DFT results

Within DFT-HSE06, the (10-11) surface of TiAg2 [P6/mmm] (6.7 Å film) (remark: doubtful: it includes the strain energy of another functional's geometry) is found to have a surface energy γ of 1.2 J m-2.